Formula & Space group & System & Theory & Surface energy γ [J/m^2] \\
\hline
VReSi4 & Cmmm & (131) surface & DFT-r2SCAN & 2.32 \\
Li$_2$PtSb & F-43m & (110) face & r2SCAN+rVV10 & 0.92 \\
GaAlSe$_3$ & Cm & (010) face & DFT-r2SCAN & 0.41 \\
Cu15V9O32 & C2/m & (11-1) surface & DFT-r2SCAN & 0.67 \\